Calculated properties

We ran HSE06 hybrid DFT on tetragonal ZnBeSe₂ in I-42d and found that its magnetization M is 0.00 μB/atom. We ran r2SCAN meta-GGA on rhombohedral Mn₄Co₈Ga₃Ge in R-3m (remark: the magnetic order is undecided) and found that its magnetization M is 1.13 μB/atom. We ran r2SCAN+U on tetragonal Al₂MoO₆ in P4₂/mnm and found that its magnetization M is 0.00 μB/atom. We ran r2SCAN+rVV10 on orthorhombic Ca₃YTe₄ in Cmmm and found that its magnetization M is 0.00 μB/atom. We ran r2SCAN+rVV10 on monoclinic Sc₃Mg₃In₂ in Pm and found that its magnetization M is 0.00 μB/atom. We ran HSE06 hybrid DFT on triclinic Mg₇TiV₈O₁₆ in P-1 and found that its magnetization M is 0.00 μB/atom. When tetragonal ScCu₃ in I4/mmm is calculated with r2SCAN meta-GGA, the magnetization M is 0.00 μB/atom. We ran r2SCAN+rVV10 on Y4SbS2 in Cmcm and found that its magnetization M is 0.00 μB/atom. When trigonal InGeTe₃ in P-31m is calculated with r2SCAN meta-GGA, the magnetization M is 0.00 μB/atom. When SrLa3MgAlO8 in Amm2 is calculated with r2SCAN meta-GGA, the magnetization M is 0.00 μB/atom. We ran r2SCAN meta-GGA on orthorhombic Dy₂TeS₂ in Pnma (remark: 4f moments left out) and found that its magnetization M is 0.00 μB/atom. We ran r2SCAN meta-GGA on orthorhombic La₃Cu₄Sb₄ in Immm and found that its magnetization M is 0.00 μB/atom. We ran r2SCAN meta-GGA on CuCo4GaO8 in F-43m and found that its magnetization M is 0.00 μB/atom. We ran r2SCAN meta-GGA on AuSbN2 in I-42d and found that its magnetization M is 0.00 μB/atom. We ran r2SCAN+U on monoclinic K₂CeMnO₄ in P2/c (remark: the magnetic order is undecided) and found that its magnetization M is 0.00 μB/atom. We ran DFT (PBEsol) on IrGe in Pnma and found that its magnetization M is 0.00 μB/atom. We ran HSE06 hybrid DFT on KGdPdO3 in C2/m and found that its magnetization M is 0.00 μB/atom. We ran r2SCAN meta-GGA on orthorhombic ErPt₂Si in Pnma (remark: 4f moments left out) and found that its magnetization M is 0.00 μB/atom. When monoclinic Ba₃PdCd₃ in C2/m is calculated with r2SCAN meta-GGA, the magnetization M is 0.00 μB/atom. When hexagonal TbPdTl in P-62m is calculated with r2SCAN meta-GGA (remark: 4f moments left out), the magnetization M is 0.00 μB/atom. When C15 KBi₂ is calculated with r2SCAN+rVV10, the magnetization M is 0.00 μB/atom. When tetragonal ReRh₂Pt in P4/mmm is calculated with r2SCAN meta-GGA, the magnetization M is 0.00 μB/atom. When orthorhombic TiTa₃Co₂ in Fmm2 is calculated with r2SCAN meta-GGA, the magnetization M is 0.00 μB/atom. When AuGe2Si21O48 in C2 is calculated with r2SCAN meta-GGA (remark: the magnetic order is undecided), the magnetization M is 0.01 μB/atom. We ran r2SCAN meta-GGA on monoclinic DyTaO₄ in P2/c (remark: 4f moments left out) and found that its magnetization M is 0.00 μB/atom. We ran r2SCAN meta-GGA on monoclinic MgIn₃Ru₄O₁₆ in P2 and found that its magnetization M is 0.00 μB/atom. When cubic LiRhAl₂ in Fm-3m is calculated with r2SCAN meta-GGA, the magnetization M is 0.00 μB/atom. When Zn4SeS3 in R3m is calculated with r2SCAN meta-GGA, the magnetization M is 0.00 μB/atom. We ran r2SCAN meta-GGA on alpha-ThC₂ in C2/c and found that its magnetization M is 0.00 μB/atom. When tetragonal Cs₂ZnSnTe₄ in I-42m is calculated with r2SCAN+rVV10, the magnetization M is 0.00 μB/atom. When trigonal Ti₆CN in P-31c is calculated with r2SCAN meta-GGA, the magnetization M is 0.00 μB/atom. We ran r2SCAN meta-GGA on 3R-AgNiO2 in R-3m (remark: the magnetic order is undecided) and found that its magnetization M is 0.25 μB/atom.